First-principles data

[optB86b-vdW] TaIr3Al2 (#123), at 10 gigapascals: density of states within about 0.2 eV of the Fermi level = 0.258 states/eV per atom
[optPBE-vdW] Fe2CoMn3 (#10) (remark: not the ground state; doubtful): density of states within about 0.2 eV of the Fermi level = 1.576 states/eV per atom
[rVV10] TaSn2S4Se2 (#12): density of states within about 0.2 eV of the Fermi level = 0.273 states/eV per atom
[DFT (PBEsol)] TaW2Pb (#40): density of states within about 0.2 eV of the Fermi level = 0.481 states/eV per atom
[LDA (VWN)] VMoP2 (#194), using the MnMoP2 cell parameters: density of states within about 0.2 eV of the Fermi level = 0.600 states/eV per atom
[TPSS] Fe4TiSi3 (#123), -1% (001) biaxial strain: density of states within about 0.2 eV of the Fermi level = 0.202 states/eV per atom
[OFR2] V6WCr (P4/mmm): density of states within about 0.2 eV of the Fermi level = 1.462 states/eV per atom
[GW (G0W0 from PBEsol)] vanadium carbide (#187): density of states within about 0.2 eV of the Fermi level = 0.807 states/eV per atom, spin polarisation near the Fermi level = -1.85 %
[DFT (r2SCAN)] Sc5Sb4Te (I4/m): density of states within about 0.2 eV of the Fermi level = 0.265 states/eV per atom, shear modulus (Hill average) = 43.08 GPa, Young's modulus (Hill average) = 107.2 GPa, elastic constant C11 = 147.9 GPa, elastic constant C12 = 38.07 GPa, elastic constant C13 = 23.65 GPa
[DFT-LDA] Ru9Ni (#187), -3.6% (0001) biaxial strain (remark: doubtful: the k-mesh, or the interpolation on it, may be too coarse): density of states within about 0.2 eV of the Fermi level = 0.878 states/eV per atom
[MS1] MgMn2Rh3 (P4/mmm): density of states within about 0.2 eV of the Fermi level = 0.830 states/eV per atom, spin polarisation near the Fermi level = 64.22 %, largest spin moment on one atom = 3.689 μB
[r²SCAN+rVV10] Hf5Ta (#189): density of states within about 0.2 eV of the Fermi level = 1.056 states/eV per atom
[optB86b-vdW+U+SOC] La6FeBi2 (#189): density of states within about 0.2 eV of the Fermi level = 1.455 states/eV per atom, largest spin moment on one atom = 0.607 μB, largest orbital moment on one atom, in size = 0.040 μB
[DFT (r2SCAN)] TiVN2 (C2/m): density of states within about 0.2 eV of the Fermi level = 0.325 states/eV per atom
[hybrid DFT (HSE06)] Y2Cu2Se (#187), using the Y2Cu2Te cell parameters: density of states within about 0.2 eV of the Fermi level = 0.417 states/eV per atom
[AM05] AuInSn (#99), at 4 gigapascals (remark: doubtful: the k-mesh, or the interpolation on it, may be too coarse): density of states within about 0.2 eV of the Fermi level = 0.454 states/eV per atom
[DFT (r2SCAN)] La2Ir3CuAl4 (#115): density of states within about 0.2 eV of the Fermi level = 0.688 states/eV per atom
[DFT (r2SCAN)] V2MnAl (#131): density of states within about 0.2 eV of the Fermi level = 0.555 states/eV per atom
[DFT-LDA] BaCoZnAl (#160), +3% (11-20) biaxial strain: density of states within about 0.2 eV of the Fermi level = 0.801 states/eV per atom, mean Fermi velocity = 3.154 10⁵ m/s
[DFT (PBEsol)] Ag5Mn2Sb (#139), using the Pd5Mn2Sb cell parameters: density of states within about 0.2 eV of the Fermi level = 0.634 states/eV per atom, largest spin moment on one atom = 3.571 μB
[DFT (PBEsol)] Al5N3PAs (#44), +1% (010) biaxial strain: density of states within about 0.2 eV of the Fermi level = 0.050 states/eV per atom
[OFR2] Ir3Co (#139), +2% uniaxial deformation along [001], cell otherwise fixed: density of states within about 0.2 eV of the Fermi level = 1.130 states/eV per atom, mean Fermi velocity = 4.271 10⁵ m/s, spin polarisation near the Fermi level = 0.06 %, largest spin moment on one atom = 1.467 μB
[DFT (r2SCAN)] RuAg (#221): density of states within about 0.2 eV of the Fermi level = 1.518 states/eV per atom, mean Fermi velocity = 3.623 10⁵ m/s
[WC] SrC6 (#221), using the SrB6 cell parameters: density of states within about 0.2 eV of the Fermi level = 0.507 states/eV per atom
[hybrid DFT (HSE06)] TaMo2 (#227): density of states within about 0.2 eV of the Fermi level = 0.638 states/eV per atom
[DFT (PBEsol)] TiCuB (#164), -3% (0001) biaxial strain (remark: doubtful: the average over energy may be far from the value at the Fermi level itself, and can even change the other way): density of states within about 0.2 eV of the Fermi level = 0.530 states/eV per atom
[DFT (PBEsol)] LaLiGa (#194): density of states within about 0.2 eV of the Fermi level = 0.838 states/eV per atom
[DFT (PBEsol)] Pd7Al3 (#12): density of states within about 0.2 eV of the Fermi level = 0.304 states/eV per atom, shear modulus (Hill average) = 64.30 GPa, Young's modulus (Hill average) = 172.7 GPa, Poisson's ratio (Hill average) = 0.343, longitudinal speed of sound in a polycrystal = 5.277 km/s, transverse speed of sound in a polycrystal = 2.580 km/s
[HSE06+D3(BJ)] GaBiSe2Te (P3m1), -0.8% biaxial strain in the (0001) plane: density of states within about 0.2 eV of the Fermi level = 0.021 states/eV per atom
[DFT (r2SCAN)] UNi2 (Cmcm): density of states within about 0.2 eV of the Fermi level = 1.313 states/eV per atom
[PBEsol+SOC] CrNiGe (#194) (remark: not the ground state): density of states within about 0.2 eV of the Fermi level = 0.781 states/eV per atom, largest spin moment on one atom = 1.730 μB, largest orbital moment on one atom, in size = 0.014 μB
[DFT (PBEsol)] WRu2Zn (#123): density of states within about 0.2 eV of the Fermi level = 0.526 states/eV per atom, mean Fermi velocity = 3.839 10⁵ m/s, shear modulus (Hill average) = 93.70 GPa, Young's modulus (Hill average) = 250.5 GPa, elastic constant C11 = 334.6 GPa, elastic constant C12 = 255.3 GPa